Pd2CuIn4 (R-3m), (10-11)-oriented surface, 3.6 Å film | HSE06 (remark: doubtful) | DOS near E_F (about ±0.2 eV): 0.415 states/eV per atom
PdAu (Pmma), (100)-oriented surface, 11.7 Å film | PBEsol | DOS near E_F (about ±0.2 eV): 0.851 states/eV per atom
NbGe, (001) film, about 10 Å thick, with Ta for the outermost Nb | HSE12s | DOS near E_F (about ±0.2 eV): 0.326 states/eV per atom
L12 TiAl3 (Pm-3m), (111)-oriented surface, 11.4 Å film | rev-vdW-DF2 | DOS near E_F (about ±0.2 eV): 0.378 states/eV per atom
ordered InP0.25As0.75 (R-3m) | HSE06 | DOS near E_F (about ±0.2 eV): 0.466 states/eV per atom
AgCuAl (P21/m), (001)-oriented surface, 8.2 Å film | WC | DOS near E_F (about ±0.2 eV): 0.275 states/eV per atom
GaSn2Sb (I-42d), (110) surface, 11.2 Å film | r2SCAN | DOS near E_F (about ±0.2 eV): 0.126 states/eV per atom
La5NS4 (R-3m) | HSE06 | DOS near E_F (about ±0.2 eV): 0.341 states/eV per atom
Ta3Cr (P4/mmm), (110)-oriented surface, 4.5 Å film | PBEsol (remark: doubtful) | DOS near E_F (about ±0.2 eV): 1.502 states/eV per atom
TiV5 (Cmmm), (100)-oriented surface, 4.3 Å film | TM | DOS near E_F (about ±0.2 eV): 1.183 states/eV per atom
MgSc3Zn, (010) film, about 10 Å thick ({001} on the underlying tetragonal axes), with Lu for the outermost Sc | PBEsol | DOS near E_F (about ±0.2 eV): 1.055 states/eV per atom
La6AlSb2, (10-10) film, about 7 Å thick (on the ordered crystal's own axes) | PBEsol | DOS near E_F (about ±0.2 eV): 1.623 states/eV per atom